Calculated properties

low-density amorphous InGaZnO₄ (5.24 g/cm³), O atom (bonded to 1 In and 2 Zn; 3.56 Å from the defect) at an O vacancy (charge 0; the missing O was bonded to 1 Ga and 3 Zn; nearest metals Ga at 1.6 Å, Zn at 1.7 Å, Zn at 2.5 Å, Zn at 2.6 Å and Zn at 3.7 Å)
functional: DFT-r2SCAN
remark: not checked against measurements; a learned potential made the glass; with the core hole its sign may differ
initial-state chemical shift of the O 1s binding energy from its mean in the defect-free film: -0.39 eV
defect-induced initial-state shift in the O 1s binding energy of the same atom: 0.20 eV